{"compound": "HfPt2Se3Te3", "space_group": "P3m1", "method": "optB88-vdW", "near-Fermi-level density of states (DOS, window half-width ≈ 0.2 eV) [states/eV per atom]": 0.290}
{"compound": "La2Ir4GeSi3", "space_group": "P-4m2, #115", "method": "HSE06", "remark": "doubtful", "near-Fermi-level density of states (DOS, window half-width ≈ 0.2 eV) [states/eV per atom]": 0.438}
{"compound": "La2Ni3ZnSb4", "space_group": "P-4m2", "system": "+1% uniaxial strain along [110], other dimensions held", "method": "r2SCAN", "remark": "doubtful: the average over energy may be far from the value at the Fermi level itself, and can even change the other way", "near-Fermi-level density of states (DOS, window half-width ≈ 0.2 eV) [states/eV per atom]": 0.374}
{"compound": "FePd5 intermetallic", "space_group": "P4/mmm, #123", "method": "AM05", "near-Fermi-level density of states (DOS, window half-width ≈ 0.2 eV) [states/eV per atom]": 1.320, "electron spin polarization in an energy window around EF [%]": -19.43, "largest on-site spin moment [Bohr magnetons]": 3.011}
{"compound": "HfCuIn intermetallic", "space_group": "P-62m, #189", "system": "+1.5% (0001) biaxial strain", "method": "r2SCAN", "near-Fermi-level density of states (DOS, window half-width ≈ 0.2 eV) [states/eV per atom]": 0.373, "energy difference ΔE with respect to the unstrained lattice [meV per atom]": 4.420, "⟨σ∥⟩ (tension positive) [GPa]": 2.317}
{"compound": "MoCrGaC (molybdenum chromium gallium carbide)", "space_group": "P-3m1, #164", "method": "HISS", "near-Fermi-level density of states (DOS, window half-width ≈ 0.2 eV) [states/eV per atom]": 0.328}
{"compound": "Zr3Ru2Si4 (zirconium ruthenium silicide)", "space_group": "C2/m, #12", "method": "r2SCAN", "near-Fermi-level density of states (DOS, window half-width ≈ 0.2 eV) [states/eV per atom]": 0.449}
{"compound": "ZrGa intermetallic", "space_group": "Cmcm, #63", "method": "r2SCAN", "near-Fermi-level density of states (DOS, window half-width ≈ 0.2 eV) [states/eV per atom]": 0.550, "mean Fermi velocity ⟨vF⟩ [10⁵ m/s]": 4.455}
{"compound": "MnGaAl3 intermetallic", "space_group": "Imma, #74", "method": "r2SCAN", "near-Fermi-level density of states (DOS, window half-width ≈ 0.2 eV) [states/eV per atom]": 0.356, "electron spin polarization in an energy window around EF [%]": -10.70, "largest on-site spin moment [Bohr magnetons]": 1.852}
{"compound": "ZnPbSi4N2", "space_group": "P-6m2, #187", "system": "same cell size and shape as ZnPbGe4N2", "method": "r2SCAN+rVV10", "near-Fermi-level density of states (DOS, window half-width ≈ 0.2 eV) [states/eV per atom]": 0.283}
{"compound": "Mg2HfZrSb4", "space_group": "P2/m", "method": "PBEsol", "near-Fermi-level density of states (DOS, window half-width ≈ 0.2 eV) [states/eV per atom]": 0.323}
{"compound": "YIrGe2 (yttrium iridium germanide)", "space_group": "Cmcm, #63", "system": "at 6 GPa", "method": "HSE06", "near-Fermi-level density of states (DOS, window half-width ≈ 0.2 eV) [states/eV per atom]": 0.336}
{"compound": "Ga3BN3P", "space_group": "Cm", "system": "at 3 GPa", "method": "r2SCAN", "near-Fermi-level density of states (DOS, window half-width ≈ 0.2 eV) [states/eV per atom]": 0.018}
{"compound": "AgRuNi2C (silver ruthenium nickel carbide)", "space_group": "P4/mmm, #123", "system": "same cell size and shape as MgRuNi2C", "method": "PBEsol", "near-Fermi-level density of states (DOS, window half-width ≈ 0.2 eV) [states/eV per atom]": 1.063, "Voigt–Reuss–Hill shear modulus [GPa]": 97.83, "Young's modulus (Voigt–Reuss–Hill average) [GPa]": 259.9, "C11 [GPa]": 398.7, "C12 [GPa]": 195.8, "C13 [GPa]": 139.3}
{"compound": "Co2Mo2Si3Ge", "space_group": "P4mm, #99", "method": "vdW-DF-cx", "near-Fermi-level density of states (DOS, window half-width ≈ 0.2 eV) [states/eV per atom]": 0.798}
{"compound": "I", "space_group": "I4/mmm, #139", "system": "at 4 GPa", "method": "r2SCAN+D3(BJ)", "near-Fermi-level density of states (DOS, window half-width ≈ 0.2 eV) [states/eV per atom]": 0.440, "mean Fermi velocity ⟨vF⟩ [10⁵ m/s]": 13.59}
{"compound": "VPtSe4 (vanadium platinum selenide)", "space_group": "C2/m, #12", "system": "same cell size and shape as MnPtSe4", "method": "r2SCAN+rVV10", "near-Fermi-level density of states (DOS, window half-width ≈ 0.2 eV) [states/eV per atom]": 0.436, "electron spin polarization in an energy window around EF [%]": 59.57, "largest on-site spin moment [Bohr magnetons]": 1.559}
{"compound": "Hf3Ti3CoSb2 (hafnium titanium cobalt antimonide)", "space_group": "P-62m, #189", "system": "same cell size and shape as Hf3Zr3CoSb2", "method": "rSCAN", "near-Fermi-level density of states (DOS, window half-width ≈ 0.2 eV) [states/eV per atom]": 0.828}
{"compound": "ZrIr2Au intermetallic", "space_group": "P4/mmm, #123", "method": "vdW-DF-cx", "near-Fermi-level density of states (DOS, window half-width ≈ 0.2 eV) [states/eV per atom]": 0.754, "mean Fermi velocity ⟨vF⟩ [10⁵ m/s]": 3.419, "Voigt–Reuss–Hill shear modulus [GPa]": 122.0, "Young's modulus (Voigt–Reuss–Hill average) [GPa]": 316.2, "C11 [GPa]": 373.8, "C12 [GPa]": 185.3}
{"compound": "Pd6In2BiSb (palladium indium bismuth antimonide)", "space_group": "P-6m2, #187", "method": "PBEsol", "near-Fermi-level density of states (DOS, window half-width ≈ 0.2 eV) [states/eV per atom]": 0.505}
{"compound": "Ca2Co2CuO5 (calcium cobalt copper oxide)", "space_group": "Amm2, #38", "system": "under biaxial strain of +2% in the (001) plane, other dimensions fixed", "method": "r2SCAN", "remark": "doubtful", "near-Fermi-level density of states (DOS, window half-width ≈ 0.2 eV) [states/eV per atom]": 0.286, "electron spin polarization in an energy window around EF [%]": -55.06}
{"compound": "HfCoGe2 (hafnium cobalt germanide)", "space_group": "P4/nmm, #129", "method": "HSE06", "near-Fermi-level density of states (DOS, window half-width ≈ 0.2 eV) [states/eV per atom]": 0.292, "Voigt–Reuss–Hill shear modulus [GPa]": 93.23, "Young's modulus (Voigt–Reuss–Hill average) [GPa]": 230.4, "C11 [GPa]": 251.3, "C12 [GPa]": 95.64, "C13 [GPa]": 101.1}
{"compound": "V2MoO6 (vanadium molybdenum oxide)", "space_group": "P-31m, #162", "system": "+1.2% (0001) biaxial strain", "method": "TM", "near-Fermi-level density of states (DOS, window half-width ≈ 0.2 eV) [states/eV per atom]": 0.302, "electron spin polarization in an energy window around EF [%]": 97.17, "largest on-site spin moment [Bohr magnetons]": 1.404}
{"compound": "WMoIrRh intermetallic", "space_group": "Pmmm, #47", "method": "HSE06", "near-Fermi-level density of states (DOS, window half-width ≈ 0.2 eV) [states/eV per atom]": 0.334, "mean Fermi velocity ⟨vF⟩ [10⁵ m/s]": 9.080}